Computed values

Within RPBE, Mg at the Σ7 (321)[-111] symmetric tilt grain boundary in bcc Mo (1.08 solute atoms per nm²) (remark: the same calculation in r2SCAN missed its lab check) is found to have a segregation energy from its most stable site in bulk Mo (negative if bound) (most stable site) of -0.51 eV.